Calculated properties

NiSb2O6 in P42/mnm | r²SCAN+U | ΔEf: -1.62 eV per atom
C5A3 (Ca5Al6O14), (0 1 0) surface, top layer 2 O (out of CaO2), then half a layer of Al2O2, Ca (out of CaO2) and 2 O, from the bulk band edges | r²SCAN | VBM depth below vacuum: 6.66 eV
spinel Ni3O4 | r²SCAN | shortest Ni–O distance: 1.87 Å
Ni2Si0.625Ge0.375O4 in Fd-3m, configurationally random alloy | r²SCAN+U | mean magnitude of ms(Ni) inside atomic spheres: 1.70 μ_B | mean magnitude of ms(O) inside atomic spheres: 0.07 μ_B
MgHgSi2P4 in I-4, magnesium vacancy | DD-RSH-CAM (remark: further charges may be stable) | trap level Et − Ev (+3/+4): 0.33 eV | trap depth Ec − Et (+3/+4): 1.90 eV | trap level Et − Ev (-1/+3): 0.51 eV | trap depth Ec − Et (-1/+3): 1.72 eV | trap level Et − Ev (-2/-1): 0.84 eV | trap depth Ec − Et (-2/-1): 1.39 eV
Sb2S3 in C2/m, electron self-trapping | r²SCAN+rVV10 (remark: no self-trapped carrier was found) | trapping energy E_trap: 0.00 eV
fluorite CaF2, defect pair of the calcium vacancy and the fluorine vacancy | r²SCAN (remark: the host may rearrange around v_Ca–v_F(+2); a lower state of v_Ca–v_F(+2) may be missing; the host may rearrange around v_Ca–v_F(+1)) | trap level Et − Ev (+1/+2): -0.48 eV
NbMo7(1 0 1) surface in P4/mmm, top layer NbMo, then 2 Mo | r²SCAN | vacuum work function: 3.73 eV
Cu12Sb3AsS16(0 1 0) surface in Amm2, top layer half a layer of Cu8S8, then Cu4Sb3AsS8 | r²SCAN | specific surface energy: 0.30 J m⁻²
ZnO in F-43m, F on O's site | HSE06 (remark: further charges may be stable) | trap level Et − Ev (0/+1): 2.37 eV | trap depth Ec − Et (0/+1): 0.03 eV
YRuO3 in Pnma, (100) surface, ending in 2 O over Y, from the bulk band edges | r²SCAN | electron affinity: 4.17 eV
cubic SrTiO3 in Pm-3m, Ru on Sr's site | HSE06 (remark: The perfect crystal gains by a distortion that a defect or a carrier set off in the larger supercell, so it is probably unstable at 0 K, and these numbers are for the undistorted form) | trap level Et − Ev (+3/+4): 0.36 eV | trap depth Ec − Et (+3/+4): 2.98 eV | trap level Et − Ev (+2/+3): 0.87 eV | trap depth Ec − Et (+2/+3): 2.47 eV | trap level Et − Ev (+1/+2): 1.65 eV | trap depth Ec − Et (+1/+2): 1.69 eV